First-principles data

| formula | system | theory | remark | result |
|---|---|---|---|---|
| Hf0.5Zr0.5O2 (polar orthorhombic Pca2₁) doped with La on 6.25% of the cation sublattice and charge-balanced by vacancies on 1.56% of O sites | (001) film at -1% biaxial strain, one quasi-random Hf15Zr15La2O63 cell, uniform polarization reversal through the tetragonal structure | r²SCAN+rVV10 | the tetragonal structure is distorted | volume per cation site (at the transition state) 33.80 Å³; calculated band gap (at the transition state) 4.41 eV |
| strontium-doped ZrO2, antipolar orthorhombic phase (Pbca), 3.12% of cation sites doped, 1.56% of oxygen sites vacant as compensation | clamped to the polar phase's (111) plane at -2% biaxial strain, in its own lowest orientation, one quasi-random Zr31SrO63 cell | r²SCAN+rVV10 | - | volume per cation site 33.27 Å³; mean in-plane stress (positive if tensile) -6.7 GPa |
| gadolinium-doped wurtzite GaN (41.7% of cation sites) | stress-free, one quasi-random Ga28Gd20N48 cell, uniform polarization reversal through the layered hexagonal structure | r²SCAN+rVV10 | 4f levels left out | volume per cation site (at the transition state) 28.22 Å³; c/a ratio (at the transition state) 1.338; calculated band gap (at the transition state) 1.41 eV |
| Hf0.5Zr0.5O2, polar orthorhombic phase (Pca21) | (001) film at 0% biaxial strain, one quasi-random Hf16Zr16O64 cell, lowest unconstrained path found for polarization reversal in 32 formula units | r²SCAN+rVV10 | - | volume per cation site (at the transition state) 33.52 Å³; calculated band gap (at the transition state) 4.67 eV |
| rocksalt-structured GaN with 4.17% of its cation sites taken by Ca and 2.08% by Ta | stress-free, one quasi-random Ga45Ca2TaN48 cell | r²SCAN+rVV10 | - | volume per cation site 19.15 Å³ |
| yttrium-doped wurtzite Al0.75Sc0.25N (16.7% of cation sites) | (0001) film at +3% biaxial strain, one quasi-random Al28Sc12Y8N48 cell, lowest unconstrained path found for polarization reversal in 48 formula units | r²SCAN+rVV10 | - | volume per cation site (at the transition state) 24.93 Å³; c/a ratio (at the transition state) 1.400; calculated band gap (at the transition state) 2.62 eV |
| yttrium-doped wurtzite Al0.67Sc0.33N (8.33% of cation sites) | (0001) film at -3% biaxial strain, one quasi-random Al28Sc16Y4N48 cell, lowest unconstrained path found for polarization reversal in 48 formula units | r²SCAN+rVV10 | - | volume per cation site (at the transition state) 23.97 Å³; c/a ratio (at the transition state) 1.648; calculated band gap (at the transition state) 3.36 eV |
| Hf0.5Zr0.5O2 (polar orthorhombic Pca2₁) doped with Cd on 3.12% of the cation sublattice and charge-balanced by vacancies on 1.56% of O sites | stress-free, one quasi-random Zr16Hf15CdO63 cell, uniform polarization reversal with the polar and spacer layers swapping roles | r²SCAN+rVV10 | the band's highest image may be no saddle; another path to the same state is lower | volume per cation site (at the transition state) 36.19 Å³; calculated band gap (at the transition state) 3.63 eV |
| layered hexagonal (held flat) AlN with B on 8.33% of the cation sites | clamped to the wurtzite phase's (0001) plane at -3% biaxial strain, one quasi-random Al44B4N48 cell | r²SCAN+rVV10 | - | volume per cation site 19.10 Å³; c/a ratio 1.684; mean in-plane stress (positive if tensile) -41.1 GPa |
| polar o-phase HfO2 with Ce replacing 6.25% of the cations plane by plane, in adjacent cation planes normal to its b axis | stress-free, Hf30Ce2O64 cell, lowest unconstrained path found for polarization reversal in 32 formula units | r²SCAN+rVV10 | - | volume per cation site (at the transition state) 33.40 Å³; calculated band gap (at the transition state) 2.47 eV |
| wurtzite Al0.75Sc0.25N in which Zn replaces 6.25% of the cations and 2.08% of the N sites are left vacant for charge compensation | stress-free, one quasi-random Al33Sc12Zn3N47 cell | r²SCAN+rVV10 | - | volume per cation site 22.81 Å³; c/a ratio 1.556; mean internal parameter u 0.3900 |
| tetragonal (P42/nmc) phase of HfO2 doped with Sc on 6.25% of cation sites, with 1.56% of the O sites vacant for charge compensation | stress-free, one quasi-random Hf30Sc2O63 cell | r²SCAN+rVV10 | - | volume per cation site 32.80 Å³ |
| Y-substituted Al0.83Sc0.17N in the layered hexagonal phase, kept flat, with Y at 12.5% cation-site occupancy | stress-free, one quasi-random Al34Sc8Y6N48 cell | r²SCAN+rVV10 | - | volume per cation site 22.41 Å³; c/a ratio 1.263 |
| polar Pca2₁ ZrO2 with cation-site fractions of 12.5% Lu and 12.5% Ta | stress-free, one quasi-random Zr24Lu4Ta4O64 cell | r²SCAN+rVV10 | - | volume per cation site 33.85 Å³; mean polar displacement of the anions from their fluorite sites 0.287 Å |
| B-substituted AlN in the layered hexagonal phase, kept flat, with B at 4.17% cation-site occupancy | stress-free, one quasi-random Al46B2N48 cell | r²SCAN+rVV10 | - | volume per cation site 19.17 Å³; c/a ratio 1.292 |
| non-polar orthorhombic Hf0.5Zr0.5O2 (space group Pbcn) doped with 6.25 cat.% Lu and charge-balanced by oxygen vacancies on 1.56% of oxygen sites | stress-free, one quasi-random Hf15Zr15Lu2O63 cell | r²SCAN+rVV10 | - | volume per cation site 36.63 Å³ |
| Hf0.5Zr0.5O2 (polar orthorhombic Pca2₁) doped with Gd on 6.25% of the cation sublattice and charge-balanced by vacancies on 1.56% of O sites | (111) film at +3% biaxial strain, one quasi-random Hf15Zr15Gd2O63 cell, uniform polarization reversal through the tetragonal structure | r²SCAN+rVV10 | 4f levels left out | volume per cation site (at the transition state) 34.73 Å³; calculated band gap (at the transition state) 3.94 eV |
| yttrium-doped wurtzite Al0.83Sc0.17N (2.08% of cation sites) | stress-free, one quasi-random Al39Sc8YN48 cell | r²SCAN+rVV10 | - | volume per cation site 22.16 Å³; c/a ratio 1.573; mean internal parameter u 0.3867 |
| Si:Hf0.5Zr0.5O2, tetragonal P42/nmc, 6.25% cation-site substitution with 1.56% O-site vacancies that are not charge-compensated | stress-free, one quasi-random Hf15Zr15Si2O63 cell | r²SCAN+rVV10 | the tetragonal cell is distorted, and is tetragonal only on average | volume per cation site 33.03 Å³ |
| ZrO2, tetragonal, S.G. P42/nmc, cation sites 12.5% Al and 6.25% W | stress-free, one quasi-random Zr26Al4W2O64 cell | r²SCAN+rVV10 | the tetragonal cell is distorted, and is tetragonal only on average | volume per cation site 33.23 Å³ |
| antipolar orthorhombic (Pbca) Hf0.5Zr0.5O2 with Si on 12.5% of the cation sites | stress-free, one quasi-random Hf14Zr14Si4O64 cell | r²SCAN+rVV10 | - | volume per cation site 32.92 Å³ |
| indium-doped wurtzite Al0.67Sc0.33N (12.5% of cation sites) | stress-free, one quasi-random Al26Sc16In6N48 cell | r²SCAN+rVV10 | - | volume per cation site 24.18 Å³; c/a ratio 1.539; mean internal parameter u 0.3936 |
| wurtzite GaN co-doped with Zn (6.25% of cation sites) and Mo (2.08% of cation sites) | stress-free, one quasi-random Ga44Zn3MoN48 cell | r²SCAN+rVV10 | - | volume per cation site 22.82 Å³; c/a ratio 1.626; mean internal parameter u 0.3776 |
| monoclinic (P21/c) HfO2 with Y on 6.25% of the cation sites and compensating vacancies on 1.56% of the O sites | clamped to the polar phase's (111) plane at +1% biaxial strain, in its own lowest orientation, one quasi-random Hf30Y2O63 cell | r²SCAN+rVV10 | - | volume per cation site 33.08 Å³; mean in-plane stress (positive if tensile) -5.6 GPa |